r2SCAN meta-GGA run on hydrogen interstitial (H_i) in a-In-Ga-Mg-O with In:Ga:Mg = 1:1:1, mean over O sites whose first shell is 2 In + 1 Ga (remark: a learned potential made the glass; not checked against measurements) finished: ΔE relative to the O-site average, q = +1 = -0.13 eV